Computed values

formula & symmetry & functional & calculated smallest valence-to-conduction band separation at the same k-point [eV] & calculated SOC-corrected band gap [eV] \\
\hline
triclinic C36H30I2P2Pd & P-1, no. 2 & r²SCAN+rVV10 & 2.15 & 1.94 \\
triclinic Np2RbCs2O7 & P-1, no. 2 & r²SCAN+U & 1.87 & 1.50 \\